compound; case; theory; remark; result
zero-bias MIM junction of FE Hf0.5Zr0.5O2(111) (Pca2_1) with Ru(0001) on both sides; 6 cation planes thick, ordered alloy, hcp Ru strained to fit the film, abrupt single-domain model, polarization counted from cubic fluorite, with 1/2 O removed and 1/2 F added for each outermost cation at its top interface, polarized away from the top interface, at the interface that the polarization points toward; r2SCAN+rVV10; not checked against measurements; "areal density of contacts between hafnium in the film and ruthenium in the electrode 13.3 per nm²; smallest interatomic separation between film-side Hf and electrode-side Ru 2.97 Å; average Hf–Ru contact length (Hf in the film, Ru in the electrode) 3.28 Å"
breakdown of CCHCCHC* into CCHC* and CHC* on an Ru(0001) surface carrying a preadsorbed O layer of 9.8 atoms per nm²; simulation cell of 1.02 nm² in the surface plane; harmonic transition-state theory on rev-vdW-DF2; "this method missed its lab check on clean surfaces' barriers; the layer rearranges into a higher form than its reference, and a lower one may exist; no saddle was found on the path"; "log10 of the rate constant of the forward reaction in s⁻¹ at 200 °C -4.8; log10 of the rate constant of the forward reaction in s⁻¹ at 300 °C -1.5; log10 of the rate constant of the forward reaction in s⁻¹ at 400 °C 0.8; log10 of the site-normalized backward rate constant in s⁻¹ at unit coverages, 300 °C 2.9"
clean AlN(10-10) slab; "surface Al atom (bonded to 3 N, and to F of the adsorbate; 0.1 Å above the adsorbate-free surface's top heavy atom; Al-N 1.84 to 1.91 Å, Al-adsorbate F 1.71 Å; one of 2 alike) beside reacted WF6 (split into F4W (on Al and N) and 2 × F (on Al)), θ = 1.08 nm⁻²"; HSE06 ΔSCF on r2SCAN+rVV10 geometries; "its lab check passed, but had no case like this; other products may be lower"; ΔBE(Al 2p3/2) vs. the substrate peak 1.01 eV
(10-14) MgCl2; ligand transfer Cl* + Hhfac → hfac* + HCl, which hands hfac to a top Mg atom (originally bonded to 5 Cl), lateral cell area of 1.56 nm²; r2SCAN+rVV10; not checked against measurements; "E_ads before reaction (negative = bound) -0.88 eV; ΔEr from isolated reactants to desorbed products 0.01 eV; energy of reaction from the isolated reactants to the adsorbed products, without desorption -0.23 eV; product desorption energy 0.24 eV"